C12H9BrClN3O4 (P-1)
functional: r2SCAN+rVV10
NN C–Cl separation: 1.73 Å
NN C–Br separation: 1.88 Å

Sr3O5H4 (P-3m1)
functional: r2SCAN+rVV10 shifted to the HSE06 gap
ordinary refractive index at 589 nm: 1.65
refractive index at 589 nm for light polarized along c: 1.63

Ca2EuBi2 (P-3m1)
functional: r2SCAN+rVV10
formation energy from the elements: -1.0 eV/atom

Pt5Ag3 (Amm2)
functional: DFT (r2SCAN)
remark: metallic, and in good metals electrons carry most of the heat
K/G: 3.40
longitudinal acoustic velocity: 3.99 km s⁻¹
shear-wave speed c_s: 1.84 km s⁻¹
average sound velocity: 2.07 km s⁻¹
Debye temperature θ_D: 245 K
lower limit of lattice thermal conductivity: 0.68 W/(m·K)

ThTlCsCl6 (P-31c)
functional: r2SCAN+rVV10
in-plane (ab) hole effective mass: 2.9 m₀
m_h* along c: 1.8 m₀

W3PuK2O12 (R-3m)
functional: r2SCAN+U
Pu-site μ_spin magnitude (incl. SOC): 3.35 μB

Ga6IrRu5 (Immm)
functional: DFT (r2SCAN)
compression modulus: 230 GPa

Cr2MnFeAl2 (P4mm)
functional: DFT (r2SCAN)
N_3d(E_F) of Cr in states/(eV·Cr atom): 0.47
N_3d(E_F) of Mn in states/(eV·Mn atom): 0.37
N_3d(E_F) of Fe in states/(eV·Fe atom): 0.76
N_3p(E_F) of Al in states/(eV·Al atom): 0.11